DFT results

Q: What does DD-RSH-CAM give for Sb substituting for S in hexagonal CdS?
A: The distance from the Sb atom to its nearest neighbour, S (charge +3) is 2.46 Å, the displacement of the Sb atom from the lattice site (charge +3) is 2.02 Å, the distance from the Sb atom to its nearest neighbour, Cd (charge +1) is 2.80 Å, the displacement of the Sb atom from the lattice site (charge +1) is 0.06 Å, the distance from the Sb atom to its nearest neighbour, Cd (charge 0) is 2.73 Å and the displacement of the Sb atom from the lattice site (charge 0) is 0.07 Å.

Q: What does r2SCAN give for Sb substituting for Se in Zn4SeS3 in P-43m, no. 215 (alloy with an ordered atomic arrangement)?
A: The distance from the Sb atom to its nearest neighbour, S (charge +5) is 2.46 Å, the displacement of the Sb atom from the lattice site (charge +5) is 1.90 Å, the distance from the Sb atom to its nearest neighbour, Zn (charge 0) is 2.51 Å and the displacement of the Sb atom from the lattice site (charge 0) is 0.04 Å.

Task: estimate the DD-RSH-CAM result for Sb substituting for Mo in 3R-MoS2.
Answer: distance from the Sb atom to its nearest neighbour, S (charge 0) 2.50 Å, displacement of the Sb atom from the lattice site (charge 0) 0.04 Å, distance from the Sb atom to its nearest neighbour, S (charge -1) 2.50 Å and displacement of the Sb atom from the lattice site (charge -1) 0.01 Å

Q: What does HSE06 give for Sb substituting for S in zinc-blende ZnS?
A: The distance from the Sb atom to its nearest neighbour, S (charge +3) is 2.58 Å, the displacement of the Sb atom from the lattice site (charge +3) is 1.18 Å, the distance from the Sb atom to its nearest neighbour, Zn (charge +2) is 2.78 Å, the displacement of the Sb atom from the lattice site (charge +2) is 0.02 Å, the distance from the Sb atom to its nearest neighbour, Zn (charge +1) is 2.56 Å and the displacement of the Sb atom from the lattice site (charge +1) is 0.07 Å.